{"compound": "ZrW2N3", "space_group": "I4/mmm", "method": "GGA-PBE", "electronic DOS in a window of about ±0.2 eV centered on the Fermi energy [states/eV per atom]": 0.520}
{"compound": "YCoS3", "space_group": "Pm-3m", "method": "WC+SOC", "electronic DOS in a window of about ±0.2 eV centered on the Fermi energy [states/eV per atom]": 1.056}